DFT results

formula & symmetry & functional & bulk modulus of elasticity [GPa] \\
\hline
GaScTe3 & Pnma, No. 62 & r2SCAN+rVV10 & 26.2 \\
Ga2TeSe2 & Cc, No. 9 & r2SCAN+rVV10 & 31.1 \\
Al4CaS7 & Pmn21, No. 31 & r2SCAN & 21.8 \\
AlPtV6 & Pm-3, No. 200 & r2SCAN & 178 \\
CaBa8B6N12 & Pm-3m, No. 221 & r2SCAN & 68.7 \\
SbO5P & C2/c, No. 15 & r2SCAN & 97.7 \\
CaBaGeS4 & P21/m, No. 11 & r2SCAN+rVV10 & 39.1 \\
SnRu2Y5 & I4/mcm, No. 140 & r2SCAN & 62.1 \\